PBEsol run on KIn3 (Fm-3m), (110) surface, 5.4 Å film finished: mean distance to the nearest neighbour = 3.154 Å, distance between the film's outermost nuclei = 4.662 Å, shortest distance between two atoms = 2.976 Å
PBE run on ZrGeO₄ (zirconium orthogermanate) (I4̄m2, No. 119), (100) face, film 5.8 angstroms in thickness finished: mean distance to the nearest neighbour = 1.880 Å, distance between the film's outermost nuclei = 4.709 Å, shortest distance between two atoms = 1.771 Å
PBE run on orthorhombic chromium monoboride(001) surface, film 5.8 angstroms in thickness (remark: doubtful) finished: mean distance to the nearest neighbour = 1.932 Å, distance between the film's outermost nuclei = 4.366 Å, shortest distance between two atoms = 1.754 Å
PBEsol run on TiSe (P63/mmc), (10-10) surface, 5.8 Å film finished: mean distance to the nearest neighbour = 2.531 Å, distance between the film's outermost nuclei = 4.879 Å, shortest distance between two atoms = 2.516 Å
PBE run on GaAl₂P₃(010) surface (Cc, No. 9), film 5.8 angstroms in thickness finished: mean distance to the nearest neighbour = 2.354 Å, distance between the film's outermost nuclei = 4.266 Å, shortest distance between two atoms = 2.337 Å
LDA run on YSn₃(111) surface (Pm3̄m, No. 221), film 10.6 angstroms in thickness finished: mean distance to the nearest neighbour = 3.109 Å, distance between the film's outermost nuclei = 8.122 Å, shortest distance between two atoms = 3.063 Å
PBEsol run on Al2PAs (R3m), (11-20) surface, 5.9 Å film finished: mean distance to the nearest neighbour = 2.368 Å, distance between the film's outermost nuclei = 4.490 Å, shortest distance between two atoms = 2.323 Å
PBEsol run on wurtzite MgO (P63mc), (11-20) surface, 8.3 Å film finished: mean distance to the nearest neighbour = 1.934 Å, distance between the film's outermost nuclei = 6.564 Å, shortest distance between two atoms = 1.903 Å